DFT results

| crystal | system | functional | remark | result |
|---|---|---|---|---|
| ligand redistribution SiF4(g) + Al(CH3)3(g) → SiF3CH3(g) + Al(CH3)2F(g) | - | transition-state theory with Eckart tunneling on PBE0-D3(BJ)//ωB97X-D3(BJ) | not checked against measurements | log₁₀[k_∞(100 °C)/(cm³ molec⁻¹ s⁻¹)] -18.5; log₁₀[k_∞(200 °C)/(cm³ molec⁻¹ s⁻¹)] -17.6; log₁₀[k_∞(300 °C)/(cm³ molec⁻¹ s⁻¹)] -17.0; log₁₀[k_∞(400 °C)/(cm³ molec⁻¹ s⁻¹)] -16.5 |
| ABC-type thermal ALD of Mo on Mo(110) (A = Mo(CH2CHCH2)4, B = O2, C = CH3OH) | doses: 10 Pa for 2 s then 100 Pa for 10 s then 100 Pa for 10 s, with 5 s purges | a mean-field microkinetic model on rev-vdW-DF2 (worse than guessing on published processes) | this model missed its lab check; the precursor already loosens a ligand as it lands; the model has no sink for the precursor's carbon, so any that stays limits growth; saturation is unsure, as dense layers rebuild the surface; no growth of Mo; that may be false, as this functional puts deposition too far uphill | net GPC (Mo, 200 °C) 0.00 atoms/nm²; net GPC (Mo, 400 °C) 0.13 atoms/nm² |
| layered hexagonal (held flat) Zn0.67Mg0.33O with Ti on 2.08% of the cation sites and compensating vacancies on 2.08% of the cation sites | stress-free, one quasi-random Zn30Mg16TiO48 cell | DFT (PBEsol) | not checked against measurements | unit-cell edge length a 3.446 Å; c-axis lattice parameter 4.356 Å |
| w-AlN | H(i)–N(i) pair, charge 0, C1 symmetry, local vibrational mode: the 2nd highest of 4, a bend or wag of H across its bond to N | HSE06 at r2SCAN's lattice | - | harmonic vibrational wavenumber 1511 cm-1 |